Simulation summary

Within r²SCAN on r²SCAN+rVV10 geometries, a surface Ru atom (bonded to H and 9 Ru; level with the adsorbate-free surface's top heavy atom) beside reacted Hf(MeCp)2Me(OMe) (split into C13H17HfO (on Ru) and CH3 (on Ru)) on Ru(0001) (clean surface) (adsorbed at an areal density of 0.63/nm²) (remark: other products may be lower) is found to have a ground-state QTAIM charge of Ru of 0.01 e and a Bader charge on Ru in the core-hole state, including the charge of the hole of -0.26 e.